1. AlCl2I adsorbed on Al-terminated D023-ZrAl3(110): detailed balance with unit sticking on optB88-vdW//rev-vdW-DF2 (remark: the same calculation in rev-vdW-DF2 missed its lab check on binding energies) log10 k_des(200 °C) in s⁻¹ -6.7, log10 k_des(300 °C) in s⁻¹ -2.6, log10 k_des(400 °C) in s⁻¹ 0.3